DFT results

| crystal | symmetry | system | theory | remark | substitution energy [eV] |
|---|---|---|---|---|---|
| chromium(III) nitride (CrN) | I4/mmm, No. 139 | Sb incorporated on the Cr sublattice, 1 in every 16 substituted | MACE-MPA-0 (machine-learned potential) | - | 3.23 |
| chalcopyrite CuAlS2 | I-42d | Pd substituting for Al, 1 in 8 | optB88-vdW | doubtful: it includes the strain energy of another functional's geometry | 3.48 |
| rhombohedral diantimony tritelluride | - | Mn incorporated on the Sb sublattice, 1 in every 14 substituted | HSE06 hybrid DFT | doubtful: it includes the strain energy of another functional's geometry | -0.93 |
| hexagonal Ti$_3$Sn | - | Pb incorporated on the Sn sublattice, 1 in every 6 substituted | SCAN | doubtful: it includes the strain energy of another functional's geometry | 0.75 |
| distrontium stannate (Sr$_2$SnO$_4$) | Cmce, No. 64 | Ta incorporated on the Sr sublattice, 1 in every 8 substituted | DFT (PBEsol) | - | 2.36 |
| Cs$_2$NbOCl$_5$ | I4mm, No. 107 | Br incorporated on the Cl sublattice (site 1 of 2), 1 in every 20 substituted | HSE06 hybrid DFT | - | 0.38 |
| NiBi2 | Pa-3 | As substituting for Bi, 1 in 16 | r2SCAN meta-GGA | - | -0.15 |
| BaCaZn | P4/nmm, No. 129 | Cu incorporated on the Zn sublattice, 1 in every 8 substituted | DFT (PBEsol) | - | 0.52 |
| Ti6Pb2O | P-3m1 | In substituting for Pb, 1 in 6 | DFT-LDA | doubtful: it includes the strain energy of another functional's geometry | -0.14 |
| 1T-HfTe2 | P-3m1 | Zn substituting for Hf, 1 in 9 | r²SCAN+rVV10 | - | 3.26 |
| Ti3Pt | Pm-3n | Lu substituting for Pt, 1 in 8 | rev-vdW-DF2 | doubtful: it includes the strain energy of another functional's geometry | 4.28 |
| stibnite Sb2S3 | Pnma | W substituting for Sb (5-fold site), 1 in 16 | r²SCAN+rVV10 | - | 1.12 |
| zinc tin antimonide (ZnSnSb$_2$) | I$\bar{4}$2d, No. 122 | Ag incorporated on the Sn sublattice, 1 in every 8 substituted | SevenNet-l3i5 (machine-learned potential) | - | 0.46 |
| Cr3Ge | Pm-3n | Co substituting for Ge, 1 in 8 | DFT (PBEsol) | - | 0.88 |
| trirutile zinc tantalate | - | Bi incorporated on the Ta sublattice, 1 in every 8 substituted | HSE06 hybrid DFT | doubtful: it includes the strain energy of another functional's geometry | 8.27 |
| BeHg$_6$Te$_7$ | R3, No. 146 | Zn incorporated on the Hg sublattice (site 1 of 2), 1 in every 12 substituted | DFT (PBEsol) | - | -0.45 |
| diarsenic tritelluride (As$_2$Te$_3$) | P$\bar{1}$, No. 2 | Bi incorporated on the As sublattice, 1 in every 18 substituted | rSCAN | doubtful: it includes the strain energy of another functional's geometry | -0.54 |
| diarsenic triselenide (As$_2$Se$_3$) | C2/m, No. 12 | B incorporated on the As sublattice (6-fold site), 1 in every 12 substituted | r²SCAN+rVV10 | - | 0.81 |
| ordered ZnSe$_{0.5}$Te$_{0.5}$ | P3m1, No. 156 | Sb incorporated on the Te sublattice (site 3 of 4), 1 in every 12 substituted | r²SCAN+rVV10 | - | 1.52 |
| Ba2Ag4InSn3 | C222 | Al substituting for Sn (5-fold site), 1 in 9 | DFT-LDA | doubtful: it includes the strain energy of another functional's geometry | 0.30 |
| HfSnSe2Te2 | P3m1 | I substituting for Te (next to 3 Sn), 1 in 8 | DFT-LDA | doubtful: it includes the strain energy of another functional's geometry | -1.19 |
| NiCuGa$_4$ | Fmmm, No. 69 | Au incorporated on the Ni sublattice, 1 in every 4 substituted | DFT-LDA | doubtful: it includes the strain energy of another functional's geometry | 0.72 |
| dipotassium tritelluride (K$_2$Te$_3$) | Pnma, No. 62 | Bi incorporated on the Te sublattice (6-fold site), 1 in every 24 substituted | DFT-LDA | doubtful: it includes the strain energy of another functional's geometry | 0.38 |
| calcium fluorotitanate (CaTiF$_6$) | C2/m, No. 12 | Sr incorporated on the Ca sublattice, 1 in every 4 substituted | r²SCAN+rVV10 | doubtful: the cells may differ in a second way, such as a distortion that only some of them made, so their differences needn't come from the stated change | -0.30 |
| RbKAuP | P21/m | Pb substituting for Au, 1 in 8 | HSE06 hybrid DFT | doubtful: it includes the strain energy of another functional's geometry | 1.99 |
| epsilon-indium(II) selenide | - | Ag incorporated on the In sublattice (site 1 of 2), 1 in every 16 substituted | PET-OMat-S+D3(BJ) (machine-learned potential) | - | 1.91 |
| In2Ga4P3As3 | P1 | Cd substituting for In (next to 2 As and 2 P), 1 in 4 | HSE06 hybrid DFT | doubtful: it includes the strain energy of another functional's geometry | 1.01 |
| Rb$_2$KNbO$_4$ | I$\bar{4}$2m, No. 121 | Ba incorporated on the K sublattice, 1 in every 4 substituted | r2SCAN meta-GGA | - | -0.23 |
| InSb | P3m1 | Sc substituting for In, 1 in 18 | r²SCAN+D3(BJ)-ATM | doubtful: it includes the strain energy of another functional's geometry | -0.73 |
| β-niobium hemicarbide | - | Mn incorporated on the Nb sublattice, 1 in every 18 substituted | HSE06 hybrid DFT | - | 1.99 |
| Cs2PdI2Br4 | I4/mmm, tetragonal | substitutional Te on the Br site (Te_Br), 1 in 16 | r2SCAN meta-GGA | doubtful | 1.57 |
| TeSe$_2$ | - | Ta incorporated on the Te sublattice in a sheet, 1 in every 16 substituted | SCAN+rVV10 | doubtful: it includes the strain energy of another functional's geometry | -2.10 |